DFT results

1. (11-20)-oriented Y2SSeH2 surface (P-3m1), 9.4 Å film: r²SCAN surface energy 1.11 J/m2
2. barium dioxide (BaO2) (Pnma): HSE median energy of the optical transitions 10.95 eV